Simulation summary

[SevenNet-l3i5 (machine-learned potential)] Hf4N4SO [Cmmm, No. 65] (remark: doubtful: the cell and its end members may not have kept one structure): excess enthalpy over a mechanical mixture of I4/mmm Hf2N2O and I4/mmm Hf2N2S = 49.67 meV atom⁻¹